First-principles data

Compound, Symmetry, Case, Theory, Remark, Result
cubic Bi12SiO20 (bismuth silicon oxide), "I23, cubic", "wavelength: 248, thickness: 2000, diameter: 50, bias: 3, gap: HSE06, bands: semilocal, permittivity: 56", AMSET (on r2SCAN's bands), with an input set by hand, mobility of electrons in the photodiode 12.3 cm²/(V s); mobility of holes in the photodiode 5.2 cm²/(V s)
tetragonal BiOI, P4/nmm, "wavelength: 430, thickness: 400, diameter: 20, bias: 0.8, gap: HSE06, bands: semilocal", AMSET (on r2SCAN's bands), -, mobility of electrons in the photodiode 31.1 cm²/(V s); mobility of holes in the photodiode 6.7 cm²/(V s)
Si19As4, P3m1, "wavelength: 850, thickness: 600, diameter: 5, bias: 1.2, gap: HSE06, bands: hse06", AMSET (on HSE06's bands), -, mobility of electrons in the photodiode 1966.6 cm²/(V s); mobility of holes in the photodiode 790.3 cm²/(V s)
chalcopyrite zinc germanium arsenide, -, "wavelength: 630, thickness: 500, diameter: 5, bias: 0, gap: HSE06, bands: semilocal, shift: 0.16", AMSET (on r2SCAN's bands), with an input set by hand, mobility of electrons in the photodiode 14940.7 cm²/(V s); mobility of holes in the photodiode 680.1 cm²/(V s)
rhombohedral potassium tin oxide (K2Sn2O3), "R32, rhombohedral", "wavelength: 580, thickness: 600, diameter: 10, bias: 0.5, gap: HSE06, bands: semilocal", AMSET (on r2SCAN's bands), without piezoelectric scattering, mobility of electrons in the photodiode 50.9 cm²/(V s); mobility of holes in the photodiode 87.6 cm²/(V s)
ZnSn2O5, Cmcm, "wavelength: 355, thickness: 2000, diameter: 80, bias: 5, gap: HSE06, bands: semilocal, electron mobility: 20, permittivity: 40, shift: -0.38", a device simulation on DFT inputs, with an input set by hand, mobility of electrons in the photodiode 20.0 cm²/(V s)
hexagonal AgCoO2 (silver cobalt oxide), "P63/mmc, hexagonal", -, AMSET (on r2SCAN+U's bands), -, mobility of electrons in the photodiode 117.3 cm²/(V s); mobility of holes in the photodiode 7.8 cm²/(V s)
monoclinic ordered Sn0.5Ge0.5Se0.5S0.5, "P21/m, monoclinic", "wavelength: 670, thickness: 2500, diameter: 30, bias: 5, gap: HSE06, bands: semilocal", AMSET (on r2SCAN's bands), -, mobility of electrons in the photodiode 145.5 cm²/(V s); mobility of holes in the photodiode 95.1 cm²/(V s)
Ruddlesden–Popper Sr3Sn2O7, "Cmc21, orthorhombic", "wavelength: 193, thickness: 2000, diameter: 80, bias: 5, gap: G0W0, bands: semilocal", AMSET (on r2SCAN's bands), -, mobility of electrons in the photodiode 52.5 cm²/(V s); mobility of holes in the photodiode 1.4 cm²/(V s)
ilmenite cadmium metastannate, "R-3, rhombohedral", "wavelength: 355, thickness: 2000, diameter: 80, bias: 5, gap: HSE06, bands: semilocal", AMSET (on r2SCAN's bands), -, mobility of electrons in the photodiode 241.2 cm²/(V s); mobility of holes in the photodiode 5.2 cm²/(V s)
HgZnAsI, Pna21, "wavelength: 355, thickness: 2000, diameter: 80, bias: 5, gap: HSE06, bands: semilocal", AMSET (on r2SCAN's bands), -, mobility of electrons in the photodiode 61.0 cm²/(V s); mobility of holes in the photodiode 9.5 cm²/(V s)
cubic BaZrO3, Pm-3m, "wavelength: 243, thickness: 2000, diameter: 80, bias: 5, gap: HSE06, bands: semilocal", AMSET (on r2SCAN's bands), -, mobility of electrons in the photodiode 44.8 cm²/(V s); mobility of holes in the photodiode 6.9 cm²/(V s)
PbSn7O16, Fmmm, "wavelength: 355, thickness: 2000, diameter: 50, bias: 3, gap: HSE06, bands: semilocal, shift: 0.2", AMSET (on r2SCAN's bands), with an input set by hand, mobility of electrons in the photodiode 292.9 cm²/(V s); mobility of holes in the photodiode 14.1 cm²/(V s)
rhombohedral indium aluminum bismuth antimonide (In2Al3BiSb4), "R3m, rhombohedral", "wavelength: 980, thickness: 1000, diameter: 20, bias: 1, gap: HSE06, bands: hse06", AMSET (on HSE06's bands), -, mobility of electrons in the photodiode 4804.2 cm²/(V s); mobility of holes in the photodiode 1326.1 cm²/(V s)
orthorhombic Li10Au3Zn4GaAl2As10, "C222, orthorhombic", "wavelength: 780, thickness: 2500, diameter: 30, bias: 5, gap: HSE06, bands: semilocal", AMSET (on r2SCAN's bands), -, mobility of electrons in the photodiode 1446.1 cm²/(V s); mobility of holes in the photodiode 108.3 cm²/(V s)
tetragonal magnesium indium aluminum telluride (MgInAlTe4), "I-4, tetragonal", "wavelength: 430, thickness: 400, diameter: 20, bias: 0.8, gap: HSE06, bands: semilocal", AMSET (on r2SCAN's bands), -, mobility of electrons in the photodiode 75.4 cm²/(V s); mobility of holes in the photodiode 42.0 cm²/(V s)